Compound; Case; Method; Remark; Result
gaseous GaMe2(dmae)⁺; doublet, cation of: (2-dimethylaminoethoxo)dimethylgallium; ωB97X-D3(BJ); -; "Hirshfeld charge on the Ga atom 0.55 e; least positive Hirshfeld charge on one methyl ligand -0.02 e; most positive Hirshfeld charge on one methyl ligand 0.21 e; Hirshfeld charge on the 2-dimethylaminoethoxo ligand 0.26 e; Hirshfeld spin population on the Ga atom 0.11; lowest Hirshfeld spin population on one methyl ligand 0.08"
gaseous GaCl3(SMe2); name: trichloro(dimethyl sulfide)gallium; ωB97X-D3(BJ); -; "Hirshfeld charge on the Ga atom 0.36 e; Hirshfeld charge on each Cl atom -0.24 e; Hirshfeld charge on the dimethyl sulfide ligand 0.36 e"
gaseous GaMe(OiPr); name: isopropoxo(methyl)gallium; ωB97X-D3(BJ); -; "Hirshfeld charge on the Ga atom 0.36 e; Hirshfeld charge on the methyl ligand -0.11 e; Hirshfeld charge on the isopropoxo ligand -0.25 e; Hirshfeld spin population on the Ga atom 0.68; Hirshfeld spin population on the methyl ligand 0.19; Hirshfeld spin population on the isopropoxo ligand 0.14"
gaseous GaMe2(OMe); name: methoxodimethylgallium; ωB97X-D3(BJ); -; "Hirshfeld charge on the Ga atom 0.56 e; Hirshfeld charge on each methyl ligand -0.14 e; Hirshfeld charge on the methoxo ligand -0.28 e"
gaseous GaH2(OtBu)⁻; doublet, anion of: (tert-butoxo)dihydridogallium; ωB97X-D3(BJ); -; "Hirshfeld charge on the Ga atom -0.07 e; Hirshfeld charge on each lone H on the central Ga -0.21 e; Hirshfeld charge on the tert-butoxo ligand -0.51 e; Hirshfeld spin population on the Ga atom 0.77; lowest Hirshfeld spin population on one lone H on the central Ga 0.06; highest Hirshfeld spin population on one lone H on the central Ga 0.07"
gaseous GaH3(py)⁻; doublet, anion of: trihydrido(pyridine)gallium; ωB97X-D3(BJ); -; "Hirshfeld charge on the Ga atom 0.19 e; Hirshfeld charge on each lone H on the central Ga -0.21 e; Hirshfeld charge on the pyridine ligand -0.56 e; Hirshfeld spin population on the Ga atom 0.02; Hirshfeld spin population on each lone H on the central Ga 0; Hirshfeld spin population on the pyridine ligand 0.98"
gaseous GaMe2(tBu)⁻; doublet, anion of: (tert-butyl)dimethylgallium; ωB97X-D3(BJ); the ion is at best metastable; "Hirshfeld charge on the Ga atom 0.07 e; Hirshfeld charge on each methyl ligand -0.33 e; Hirshfeld charge on the tert-butyl ligand -0.41 e; Hirshfeld spin population on the Ga atom 0.70; Hirshfeld spin population on each methyl ligand 0.09; Hirshfeld spin population on the tert-butyl ligand 0.13"
gaseous GaMe3(SMe2)⁺; doublet, cation of: (dimethyl sulfide)trimethylgallium; ωB97X-D3(BJ); -; "Hirshfeld charge on the Ga atom 0.47 e; least positive Hirshfeld charge on one methyl ligand -0.07 e; most positive Hirshfeld charge on one methyl ligand 0.22 e; Hirshfeld charge on the dimethyl sulfide ligand 0.46 e; Hirshfeld spin population on the Ga atom 0.13; lowest Hirshfeld spin population on one methyl ligand 0.04"
gaseous GaCl2(AsH3)⁻; singlet, anion of: (arsine)dichlorogallium; ωB97X-D3(BJ); -; "Hirshfeld charge on the Ga atom -0.04 e; least positive Hirshfeld charge on one Cl atom -0.46 e; most positive Hirshfeld charge on one Cl atom -0.44 e; Hirshfeld charge on the arsine ligand -0.06 e"
gaseous GaMePh; name: methyl(phenyl)gallium; ωB97X-D3(BJ); -; "Hirshfeld charge on the Ga atom 0.32 e; Hirshfeld charge on the methyl ligand -0.15 e; Hirshfeld charge on the phenyl ligand -0.16 e; Hirshfeld spin population on the Ga atom 0.74; Hirshfeld spin population on the methyl ligand 0.13; Hirshfeld spin population on the phenyl ligand 0.13"
gaseous GaMe(AsH3); name: (arsine)(methyl)gallium; ωB97X-D3(BJ); -; "Hirshfeld charge on the Ga atom 0.14 e; Hirshfeld charge on the methyl ligand -0.26 e; Hirshfeld charge on the arsine ligand 0.12 e"